Compound	Space group	Case	Method	Remark	Result
NiRu2	#62	-	r2SCAN	-	density of states within about 0.4 eV of the Fermi level 1.141 states/eV per atom
VNa2S2F	#12	-	PBEsol	-	density of states within about 0.4 eV of the Fermi level 0.436 states/eV per atom; shear modulus (Hill average) 34.54 GPa; Young's modulus (Hill average) 85.45 GPa; largest spin moment on one atom 1.417 μB; Poisson's ratio (Hill average) 0.237; longitudinal speed of sound in a polycrystal 5.594 km/s
Ge2W2S3Se5	#156	-	r2SCAN+rVV10	-	density of states within about 0.4 eV of the Fermi level 0.290 states/eV per atom
FeMnCsO6	#162	-	TPSS	not the ground state	density of states within about 0.4 eV of the Fermi level 0.407 states/eV per atom; spin polarisation near the Fermi level 64.58 %; largest spin moment on one atom 1.837 μB
Zn8S3Se4Te	#123	-	r2SCAN	doubtful	density of states within about 0.4 eV of the Fermi level 0.195 states/eV per atom
Co6ZrP4	#187	-	revTPSS	-	density of states within about 0.4 eV of the Fermi level 0.678 states/eV per atom
AuNiBa6	#163	applied [1-100]–[0001] shear of +0.75%	r2SCAN	-	density of states within about 0.4 eV of the Fermi level 0.911 states/eV per atom; energy relative to the unstrained cell 0.059 meV/atom; shear stress 0.049 GPa
C4N5Se3	#2	at the lattice parameters of C4N5S3	r2SCAN	-	density of states within about 0.4 eV of the Fermi level 0.172 states/eV per atom
PbSi5	#42	-1% axial strain in the [100] direction	r2SCAN	-	density of states within about 0.4 eV of the Fermi level 0.106 states/eV per atom; energy relative to the unstrained cell 0.974 meV/atom; uniaxial stress, positive in tension -1.220 GPa
SnNiRe	#215	at 10 GPa	MS0	-	density of states within about 0.4 eV of the Fermi level 0.837 states/eV per atom; spin polarisation near the Fermi level 4.45 %; largest spin moment on one atom 0.341 μB
Ni6FeMn	#123	applied [110]–[001] shear of +2.4%	PBEsol	-	density of states within about 0.4 eV of the Fermi level 0.928 states/eV per atom; spin polarisation near the Fermi level -16.10 %; largest spin moment on one atom 3.180 μB; energy relative to the unstrained cell 2.926 meV/atom; shear stress 3.606 GPa
TiCoGe	Pnma	-	r2SCAN	-	density of states within about 0.4 eV of the Fermi level 0.711 states/eV per atom
MoWB4	R3m	-	GAM	-	density of states within about 0.4 eV of the Fermi level 0.273 states/eV per atom; energy relative to the R-3m order with 14% unlike pairs -0.398 meV/atom
MnLaSiN	#129	AFM, alternating (110) planes	HSE12	-	density of states within about 0.4 eV of the Fermi level 0.171 states/eV per atom; largest spin moment on one atom 3.369 μB
In5Ag	#140	at 3 GPa	PBEsol	doubtful	density of states within about 0.4 eV of the Fermi level 0.350 states/eV per atom
SrY2S3	P-3m1	started as P-3m1 (form 1)	r2SCAN-L	-	density of states within about 0.4 eV of the Fermi level 0.361 states/eV per atom
ordered Ta0.5Nb0.5Co2	#164	-	LDA	-	density of states within about 0.4 eV of the Fermi level 1.577 states/eV per atom; spin polarisation near the Fermi level -5.37 %; largest spin moment on one atom 0.472 μB
IrNbSi	#62	-	HSE06	-	density of states within about 0.4 eV of the Fermi level 0.207 states/eV per atom
Sr3Ta2O3S4	P63	-	BEEF-vdW	-	density of states within about 0.4 eV of the Fermi level 0.283 states/eV per atom
InB7P6As2	#156	under biaxial strain of -0.8% in the (0001) plane	rMS-RPBEl	-	density of states within about 0.4 eV of the Fermi level 0.104 states/eV per atom
W3Si5C8	P3m1	-	HSE06	-	density of states within about 0.4 eV of the Fermi level 0.224 states/eV per atom
AlCuAu2Te4	#42	-	r2SCAN	-	density of states within about 0.4 eV of the Fermi level 0.492 states/eV per atom
TaNb3N4	P21/m	at 3 GPa	rev-vdW-DF2	-	density of states within about 0.4 eV of the Fermi level 0.390 states/eV per atom
Co2Pt2NiAl	C2/m	spins parallel	PBEsol	-	density of states within about 0.4 eV of the Fermi level 1.089 states/eV per atom; spin polarisation near the Fermi level -51.03 %; largest spin moment on one atom 1.520 μB
hexagonal Mg2Ni	P6222	+1.5% shear strain between [11-20] and [1-100]	PBEsol	-	density of states within about 0.4 eV of the Fermi level 0.499 states/eV per atom; energy relative to the unstrained cell 0.474 meV/atom; shear stress 0.612 GPa
MoSeTe	#6	under biaxial strain of -1% in the (001) plane	optB88-vdW	-	density of states within about 0.4 eV of the Fermi level 0.317 states/eV per atom
ordered MnGa0.25Al0.75	#47	ferromagnetic	WC	-	density of states within about 0.4 eV of the Fermi level 0.594 states/eV per atom; spin polarisation near the Fermi level -33.07 %; largest spin moment on one atom 2.461 μB
AuHg5	P21/m	-	GAM	-	density of states within about 0.4 eV of the Fermi level 0.307 states/eV per atom
Pd3V	#69	under biaxial strain of +2% in the (001) plane	TPSS	-	density of states within about 0.4 eV of the Fermi level 0.857 states/eV per atom; largest spin moment on one atom 0.992 μB
PbPd6Sb	#12	C2/m ordering	r2SCAN	-	density of states within about 0.4 eV of the Fermi level 0.427 states/eV per atom; energy relative to the P4/mmm order -0.304 meV/atom
In6O3N2	C2/m	-	vdW-DF3-opt2	-	density of states within about 0.4 eV of the Fermi level 0.260 states/eV per atom
CuAg7	I4/mmm	-	MS-PBEl	doubtful	density of states within about 0.4 eV of the Fermi level 0.290 states/eV per atom